compound  space group  method  remark  K/G  P-wave velocity V_P [km s⁻¹]  v_t [km s⁻¹]  mean sound velocity v_m [km s⁻¹]  T_Debye [K]  minimum lattice thermal conductivity κ_min [W m⁻¹ K⁻¹]
La5Bi2O12  C2/m  r2SCAN  metallic, and in good metals electrons carry most of the heat  2.59  5.18  2.61  2.93  341  0.89
C30H20Cu4N2O16  P-1  r²SCAN+rVV10  -  2.34  5.02  2.62  2.93  402  1.2
magnesiotaaffeite-2N'2S (Mg3BeAl8O16)  -  r2SCAN  -  1.71  10.1  5.76  6.40  912  2.7
Ba2SrFeO6  Fm-3m  r²SCAN+U  metallic, and in good metals electrons carry most of the heat  2.50  5.43  2.77  3.11  376  1.0
SbP2  C2/m  r²SCAN+rVV10  metallic, and in good metals electrons carry most of the heat  1.92  3.48  1.93  2.15  219  0.48
LiAg3Ir2O6  C2/m  r2SCAN  -  4.40  4.00  1.67  1.89  241  0.75
BaGeP2  C2/c  r²SCAN+rVV10  -  1.91  4.62  2.57  2.86  288  0.62
Mg4In7Al  P-3m1  r2SCAN  metallic, and in good metals electrons carry most of the heat  3.71  3.40  1.51  1.71  178  0.44
BiMgO(AsO4)  P-1  r2SCAN  -  1.77  4.50  2.56  2.84  358  0.96
Ca2YCu2  P4/mbm  r2SCAN  metallic, and in good metals electrons carry most of the heat  2.14  4.28  2.29  2.56  261  0.58
ScO  R-3m  r2SCAN  metallic, and in good metals electrons carry most of the heat  2.18  7.95  4.24  4.73  582  1.6
CuAg4Zn5  P4/mmm  r2SCAN  metallic, and in good metals electrons carry most of the heat  4.11  4.02  1.72  1.95  235  0.69
CaScAu4Zn2  R-3m  r2SCAN  metallic, and in good metals electrons carry most of the heat  3.21  3.09  1.45  1.63  182  0.47
CaZnF4  Cmc2_1  r2SCAN  -  3.08  5.23  2.49  2.80  356  1.0
Ba2P2TeO9  P-1  r2SCAN  -  2.04  4.37  2.38  2.65  318  0.82
Hf4Ru5Al  P4/mmm  r2SCAN  metallic, and in good metals electrons carry most of the heat  1.96  5.27  2.91  3.24  381  0.96